Calculated properties

r2SCAN ΔSCF on r2SCAN+rVV10 geometries run on bare (110)-oriented molybdenum surface, surface Mo atom (bonded to 10 Mo, and to O of the adsorbate; 0.1 Å above the adsorbate-free surface's top heavy atom) beside reacted WOCl4 (split into Cl3OW (on Mo) and Cl (on Mo)), surface coverage 0.89 nm⁻² (remark: its lab check passed, but had no case like this; other products may be lower) finished: core-level Mo 3d5/2 binding energy (from the Fermi level, calibrated to one measured line) = 227.95 eV, core-level Mo 3d5/2 binding-energy shift (relative to the substrate's own line) = 0.06 eV, initial-state part of the Mo 3d5/2 shift (relative to the substrate's own line) = 0.18 eV, final-state (screening) part of the Mo 3d5/2 shift (relative to the substrate's own line) = -0.12 eV
RPBE ΔSCF on r2SCAN+rVV10 geometries run on ruthenium (0001) bearing a complete H adlayer in the fcc positions, Mo atom (in C12H31MoN4, which has no bond to the surface; bonded to 4 N) of reacted Mo(NtBu)2(NMe2)2 (turned into C12H31MoN4 (with H from the slab, with no bond to the surface)), surface coverage 0.63 nm⁻² (remark: its lab check passed, but had no case like this; its calibration, in a metal, may not carry over; other products may be lower; a charge-transfer final state, so the main line may lie higher; less sure for a transition metal in a compound) finished: core-level Mo 3d5/2 binding energy (from the Fermi level, calibrated to one measured line) = 230.19 eV
PBEsol ΔSCF on r2SCAN+rVV10 geometries run on Ge(111), with one H on each top Ge atom, Mo atom (in ClMoO2; bonded to 2 O and Cl, and to Ge of the surface) of the adsorbed product of the step Ge-H* + MoO2Cl2 → Ge-MoO2Cl* + HCl, coverage 0.80 per nm² (remark: its lab check passed, but had no case like this; its calibration, in a metal, may not carry over; the product may have lower forms; less sure, as electrons probably drifted into a level that the hole pulls down; less sure for a transition metal in a compound) finished: core-level Mo 3d5/2 binding energy (from the vacuum level of the adsorbate-free surface, calibrated to one measured line) = 235.03 eV